Computed values

α-cristobalite SiO2(101) with 4.9 single silanols per nm², band of the antisymmetric C-H stretch of CH3 bonded to O (2 modes per cell) at the reacting site after the step O-H* + Hf(MeCp)2Me(OMe) → O-Hf(MeCp)2(OMe)* + CH4, 1.6 nm² cell by r²SCAN+rVV10 (remark: such values missed their lab check in r2SCAN+rVV10; the product may have lower forms) => intensity-weighted average harmonic wavenumber 3056 cm-1, anharmonic vibrational frequency in the Morse approximation 2925 cm-1, harmonic wavenumber ν̃ of the deuterated analogue (D instead of H) 2266 cm-1
dimerized Si(100) slab (2×1 reconstruction, one terminal H per dimer atom), band of the Si-H stretch of SiH bonded to three Si (8 modes per cell), 1.2 nm² supercell by r²SCAN+rVV10 => intensity-weighted average harmonic wavenumber 2161 cm-1, anharmonic vibrational frequency in the Morse approximation 2080 cm-1, harmonic wavenumber ν̃ of the deuterated analogue (D instead of H) 1554 cm-1
β-Si3N4(0001) with 6.0 NH2 and 6.0 NH per nm², band of the symmetric N-H stretch of hydrogen-bonded NH2 bonded to Si (one mode per cell) at the reacting site before the step N-MoF5* + N2H4 → N-MoF4(NHNH2)* + HF (earlier: MoF6 binds at N-H and loses F as HF; one surface proton had also moved), 1.5 nm² cell by PBEsol (remark: such values missed their lab check in r2SCAN+rVV10) => harmonic wavenumber 3346 cm-1
2H-AlN, C_{N}-H_{i} associate, charge 0, Cs symmetry, local vibrational mode: the only one, mainly a stretch of C-H by r²SCAN => harmonic wavenumber 3066 cm-1, ω_harm (defect H → D) 2254 cm-1, harmonic vibrational wavenumber after ¹²C → ¹³C isotopic substitution of the defect's C 3057 cm-1
hydroxylated m-ZrO2(-111) (4.5 μ-OH per nm²), band of the bend of OH bonded to two Zr (the lower in wavenumber of 2 such; 2 modes per cell) at the reacting site after the step O-H* + HfCl4 → O-HfCl3* + HCl, 1.3 nm² supercell by r²SCAN+rVV10 (remark: such values missed their lab check in r2SCAN+rVV10; the product may have lower forms) => intensity-weighted average harmonic wavenumber 718 cm-1, harmonic wavenumber ν̃ of the deuterated analogue (D instead of H) 530 cm-1
monoclinic HfO2 (space group #14), C_{O}-Ca_{Hf} associate, charge +2, at a 3-fold site of O, C1 symmetry, local vibrational mode: the 2nd highest of 2, mainly a stretch of O-C by r²SCAN (remark: its lab check passed, but had no case like this) => harmonic wavenumber 1135 cm-1, harmonic vibrational wavenumber after ¹²C → ¹³C isotopic substitution of the defect's C 1106 cm-1, harmonic wavenumber after ¹⁶O → ¹⁸O isotopic substitution of one oxygen atom 1.33 Å from the defect's carbon 1114 cm-1
4H-SiC, Al_{Si}-C_{i} associate, 4H polytype, charge +1, Cs symmetry, local vibrational mode: the only one, mainly a stretch of C-C by HSE06 at r²SCAN's lattice => harmonic wavenumber 1899 cm-1
fluorinated α-Al2O3(0001), with 15.3 bridging F per nm², band of the antisymmetric Al-F stretch of F bonded to two Al (mixed with the skeletal bend at Al bonded to three F and three O; the higher in wavenumber of 2 such; one mode per cell), 1.4 nm² supercell by PBEsol (remark: such values missed their lab check in r2SCAN+rVV10) => harmonic wavenumber 568 cm-1